compound, system, method, remark, result
Sc(cyclo[CCHCHCHCH])Cp adsorbed on Al/Sc-terminated Al3Sc(111), -, RPBE//rev-vdW-DF2, the same calculation in rev-vdW-DF2 missed its lab check, "reaction energy of formation from solid scandium, gaseous CH₄ and gaseous H₂ 10.77 eV"
surface-bound Ta(CH₃CH(CH₂)CH₃)F₄ on Al₃Ta(110) with aluminum termination, -, RPBE//rev-vdW-DF2, the same calculation in rev-vdW-DF2 missed its lab check, "formation energy relative to Ta(s), CH₄(g), HF(g) and H₂(g) -1.46 eV"
NH₂ on the (321) surface of molybdenum precovered with 9.0 carbon atoms per nm², surface cell area 1.11 nm², optB88-vdW//rev-vdW-DF2, "the same calculation in rev-vdW-DF2 missed its lab check on clean surfaces; the surface itself rearranges; the layer rearranges into a higher form than its reference, and a lower one may exist; the search may have missed a lower arrangement of the layer; may include a further rebuilding of the surface", "E_f (vs. NH₃(g), H₂(g)) -1.34 eV; weakening of adsorption relative to the clean surface (positive if weaker) 0.41 eV"
Rh(CH₂CHCH)(CO)₂ on the (111) surface of rhodium precovered with 9.9 oxygen atoms per nm², surface cell area 1.01 nm², RPBE//rev-vdW-DF2, "the same calculation in rev-vdW-DF2 missed its lab check on clean surfaces; the layer rearranges into a higher form than its reference, and a lower one may exist; the search may have missed a lower arrangement of the layer", "formation energy relative to Rh(s), CH₄(g), H₂O(g) and H₂(g) 9.39 eV"
N on O's site in amorphous In-Ga-Zn oxide (In:Ga:Zn = 1:2:1), "at an O site originally bonded to Ga at 1.95 Å, Ga at 1.98 Å, Zn at 2.03 Å, In at 2.16 Å, Fermi level at the conduction band minimum, against ½N2 and ½O2", HISS, "a learned potential made the glass; not checked against measurements, and a related check on crystals missed; one site in one model", defect formation energy E^f[X^q] for q = +1 5.95 eV; defect formation energy E^f[X^q] for q = -1 3.07 eV
Ti(CH₃CH(CH₃)O)(ads) on TiN(100) (N/Ti-terminated), -, RPBE//rev-vdW-DF2, the same calculation in rev-vdW-DF2 missed its lab check, "formation energy relative to Ti(s), CH₄(g), H₂O(g) and H₂(g) 3.19 eV"
Al/Co-terminated CoAl(110) slab with adsorbed Al(iPr-amd)(C₂H₅), "iPr-amd: N,N'-diisopropylacetamidinate", rev-vdW-DF2, this method missed its lab check, "formation energy relative to Al(s), CH₄(g), NH₃(g) and H₂(g) 5.02 eV"
cyclo[C(CH₃)CH₂CH₂CHCH] adsorbate on the Si-terminated PtSi(011) facet (axes b < a < c), -, rev-vdW-DF2, this method missed its lab check, "E_f (vs. CH₄(g), H₂(g)) 4.00 eV"
O interstitial in amorphous InGaZnO₄, "EF = E_CBM, μ_O = ½E(O₂), peroxide site, bond lengths at q = 0: O(1)–Ga 1.88 Å, O(1)–Zn 2.07 Å, O(2)–Zn 2.00 and 2.22 Å", HSE06, "a learned potential made the glass; not checked against measurements, and a related check on crystals missed; a single hole may be bound too weakly; one site in one model", defect formation energy E^f[X^q] for q = -1 0.56 eV
interstitial O₂ molecule in amorphous In-Ga-Zn oxide (In:Ga:Zn = 5:1:3), "located by a void, where at net charge 0 it sits as triplet molecular O₂, one O free of metal bonds and the other forming a 2.59 Å In–O bond, electron chemical potential at the CBM, gaseous O₂ as reference state", r2SCAN, "a learned potential made the glass; not checked against measurements, and a related check on crystals missed; without dispersion; one site in one model; in a larger cell the conduction band may take its electrons", defect formation energy E^f[X^q] for q = -2 0.44 eV
Ir(CO)₂ on Al/Ir-terminated IrAl(110), -, optB88-vdW//rev-vdW-DF2, the same calculation in rev-vdW-DF2 missed its lab check, "formation energy relative to Ir(s), CH₄(g), H₂O(g) and H₂(g) 2.37 eV"
SiCl₃_ad on the Si termination of tetragonal MoSi₂(112) already bearing O adatoms at an areal density of 12.1 nm⁻², surface cell area 1.24 nm², r2SCAN+rVV10//rev-vdW-DF2, the same calculation in rev-vdW-DF2 missed its lab check on clean surfaces; the surface itself rearranges; the layer rearranges into a lower form than its reference; may include a further rebuilding of the surface, "energy of formation from HCl(g), SiH₄(g) and H₂(g) -3.00 eV"